DFT results

| Formula | Symmetry | Theory | Remark | Density of states N(E) averaged over approximately E<sub>F</sub> ± 0.2 eV [states/eV per atom] |
|---|---|---|---|---|
| Lu-Au-In compound LuAu<sub>2</sub>In<sub>2</sub> | I4/mmm | r²SCAN | doubtful | 0.421 |